With rev-vdW-DF2, we obtain for the reaction AlH(CH3)2* → Al(CH3)2* + H* on Al-terminated Al3Ta(110) precovered with 8.6 Cl per nm² (1.4 nm² cell) (remark: the layer has a lower arrangement that the search missed; the surface itself rearranges; counts from the reactant's rearranged layer; may include a further rebuilding of the surface; the barrier may be too low, as DFT didn't follow the whole path) a Al-H distance in the transition state (breaking bond) of 2.42 Å, a magnitude of the transition state's imaginary frequency (rigid slab) of 329 cm-1, a net Bader charge on the adsorbate in the transition state of -0.16 e and a zero-point correction to the forward barrier of -0.05 eV. Calculations on AlHI₂_ads → AlI₂_ads + H_ads on aluminum-terminated NiAl(100) with rev-vdW-DF2 yield a Al-H distance in the transition state (breaking bond) of 2.62 Å, a magnitude of the transition state's imaginary frequency (rigid slab) of 62 cm-1, a net Bader charge on the adsorbate in the transition state of -1.33 e and a zero-point correction to the forward barrier of -0.02 eV. With rev-vdW-DF2, we obtain for AlH₃(ads) → AlH₂(ads) + H(ads) on Al-terminated D023-ZrAl₃(110) a Al-H distance in the transition state (breaking bond) of 3.05 Å, a magnitude of the transition state's imaginary frequency (rigid slab) of 273 cm-1, a net Bader charge on the adsorbate in the transition state of -1.28 e and a zero-point correction to the forward barrier of -0.07 eV.